[ωB97M(2)//PBE0-D3(BJ)] gas-phase reaction InMe2I → InMeI + Me (remark: not checked against measurements): bond-breaking enthalpy at 298 K = 262.9 kJ/mol
[CCSD(T)//PBE0-D3(BJ)] gas-phase reaction AlCl3(NH3) → AlCl3 + NH3: bond-breaking enthalpy at 298 K = 153.7 kJ/mol